V2Re2S3Te5 in P3m1, on the lattice of Mo2Re2S3Te5 by hybrid DFT (HSE06) => calculated band-gap energy 0.00 eV
barium bismuth tantalum oxide Ba2BiTaO6 in R-3, uniaxially strained by -0.8% along [11-20] by DFT-PBEsol (remark: doubtful: the cells may differ in a second way, such as a distortion that only some of them made, so their differences needn't come from the stated change) => hole eff. mass (directional harmonic avg.) 0.419 m0, energy difference ΔE with respect to the unstrained lattice -0.861 meV per atom, σ (uniaxial, tension positive) 0.434 GPa
intermetallic PtZn in Pmmn by mBEEF => calculated band-gap energy 0.00 eV
silver manganese sulfide AgMnS2 in P63/mmc by DFT (r2SCAN) (remark: doubtful: it relaxed to a cell whose proportions differ from the given one's by over 8%) => formation energy -0.61 eV/atom